DD-PBE0 on HSE06 geometries gives hafnium-site tungsten adjacent to hafnium-site barium in monoclinic HfO2 (charge -2, spin 1, about C1 symmetry, nucleus: O with 1 W at 1.97 Å, 1 Hf at 2.01 Å and 1 Ba at 2.56 Å, 1.97 Å from the atom with the most spin) an isotropic ¹⁷O hyperfine coupling a of 0.93 MHz, an axial ¹⁷O hyperfine coupling b (A∥ = a + 2b) of -2.81 MHz, a quadrupole coupling eQVzz/h of ¹⁷O of -3.12 MHz and a net spin on the atom (in its Voronoi cell) of 0.069 electrons.